Calculated properties

formula & space group & system & theory & result \\
\hline
monoclinic MgAu2GeS3Se & Cm, monoclinic & - & WC & calculated band gap Eg 0.51 eV \\
tetragonal Ga2PtZr2 (100) surface & P4/mbm, tetragonal & 6.5 Å slab & GGA-PBEsol & N(E) within ~0.2 eV of EF 0.922 states/eV per atom \\